{"compound": "orthorhombic Ti3AsN", "space_group": "Cmcm, no. 63", "method": "DFT-PBEsol", "net spin moment [μ_B/atom]": 0.00}
{"compound": "monoclinic GaAg2Te3 (021)", "space_group": "Cc, no. 9", "method": "r²SCAN+rVV10", "surface energy γ [J m⁻²]": 0.40}
{"compound": "monoclinic MoAl16Ga8In7O48", "space_group": "C2, no. 5", "method": "DFT-r2SCAN", "calculated energy gap [eV]": 1.07}
{"compound": "Cu2MgGeTe4", "space_group": "I-42m", "system": "(001) surface", "method": "r²SCAN+rVV10", "surface energy γ [J m⁻²]": 0.45}
{"compound": "hexagonal Mn3Ta2Si", "space_group": "P6_3/mmc, no. 194", "method": "DFT-r2SCAN", "mean E_vac for a set of vacancies [eV]": 2.93}
{"compound": "tetragonal Cu4O3", "space_group": "I4_1/amd, no. 141", "method": "DFT-r2SCAN", "bulk modulus K [GPa]": 140}
{"compound": "tetragonal AlZnPr2", "space_group": "P4/mmm, no. 123", "method": "DFT-r2SCAN", "volume [A^3/atom]": 26.1}
{"compound": "cubic SnGaNi", "space_group": "F-43m, no. 216", "method": "DFT-r2SCAN", "ρ [g cm⁻³]": 7.94, "E_compound − E_competing phases [meV per atom]": 44, "atomization energy per atom [eV/atom]": 3.80, "density of states at the Fermi energy [per eV per atom]": 0.32}
{"compound": "monoclinic Zr2Hf2N3", "space_group": "C2/m, no. 12", "system": "isolated Mo solute atom", "method": "DFT-r2SCAN", "molybdenum heat of solution [eV]": 1.78, "solution energy of Mo at the solubility limit [eV]": 1.94, "ΔV_rel(Mo) [Å³]": -4.2}
{"compound": "monoclinic Pb3P2O8", "space_group": "C2/c, no. 15", "method": "DFT-HSE06", "net spin moment [μ_B/atom]": 0.00}
{"compound": "CsCl-type GaNi (211)", "system": "ISPIN = 1", "method": "DFT (LDA)", "surface energy γ [J m⁻²]": 1.57}
{"compound": "orthorhombic Ti2CaO5", "space_group": "Pmmn, no. 59", "method": "DFT-HSE06", "calculated energy gap [eV]": 4.91}
{"compound": "orthorhombic Pt3MoSi4", "space_group": "Pnma, no. 62", "system": "isolated P solute atom", "method": "DFT-r2SCAN", "phosphorus heat of solution [eV]": -0.34, "solution energy of P at the solubility limit [eV]": 0.43, "ΔV_rel(P) [Å³]": -0.6}
{"compound": "rhombohedral InZnAsSe", "space_group": "R3m, no. 160", "system": "palladium in an interstitial position", "method": "the study of a defect in DD-RSH-CAM (with r²SCAN+rVV10's lattice and size correction)", "donor ionisation energy EC − ED calculated with DD-RSH-CAM [eV]": 0.83, "depth of the deepest CTL from the closest band edge (DD-RSH-CAM functional) [eV]": 0.46}
{"compound": "In6SnBr8", "space_group": "R-3", "system": "start: HSE06", "method": "G0W0 from HSE06 (with r²SCAN's spin-orbit coupling added)", "minimum direct G0W0 band gap with spin-orbit coupling (HSE06 starting point) [eV]": 3.63, "difference between the lowest direct and fundamental band gaps (E_dir − Eg) from G₀W₀ on top of HSE06, including SOC [eV]": 0.03}
{"compound": "tetragonal Ni2TmGe2 (105)", "space_group": "I4/mmm, no. 139", "system": "ISPIN = 1", "method": "DFT-r2SCAN", "surface energy γ [J m⁻²]": 1.36}